## loss of neutral Cr(OAc)₂ on electron ionization of gaseous Cr(OAc)₃ to leave a rearranged OAc⁺ cation and 2 free electrons
r2SCAN-D4//ωB97X-D3(BJ) results
remark: not checked against measurements
thermochemical onset at 0 K: 11.71 eV

## gas-phase dissociative electron attachment e⁻ + SnMe3(GeH3) → SnMe2(GeH3) + CH3⁻
CCSD(T)//ωB97X-D3(BJ) results
remark: not checked against measurements
thermochemical onset at 0 K: 2.88 eV

## the gas-phase ion-pair formation e⁻ + SnCl3(NSi2H6) → SnCl2(NSi2H6)⁺ + Cl⁻ + e⁻
CCSD(T)//ωB97X-D3(BJ) results
remark: not checked against measurements
thermochemical onset at 0 K: 7.99 eV

## gas-phase dissociative electron attachment e⁻ + Ge(hmds)2 → Ge(hmds) + hmds⁻, hmds: bis(trimethylsilyl)amido
r2SCAN-D4//ωB97X-D3(BJ) results
remark: not checked against measurements
thermochemical onset at 0 K: 0.87 eV